Computed values

wolframite-type GaTaO4 (P2/c), +1% uniaxial strain along [100]; DD-RSH-CAM; calculated direct gap Eg,dir 6.612 eV
MnNbPt2 (P4/mmm); r²SCAN+rVV10; calculated energy gap 0.0 eV
GeSi5 (I-4m2, no. 119); PET-OMat-S (machine-learned potential); average κL at 300 K 59.95 W/(m·K); basal-plane (⊥ c) lattice thermal conductivity at T = 300 K 67.38 W/(m·K); c-axis lattice thermal conductivity at 300 K 45.08 W/(m·K); mean phonon thermal conductivity κph at 300 K, excluding phonon-isotope scattering 66.29 W/(m·K)
CsCl-type MnPd, +5.4% shear strain between [110] and [001]; HSE06 (remark: not the ground state; without LO-TO splitting); ω_max(Γ) 219 cm-1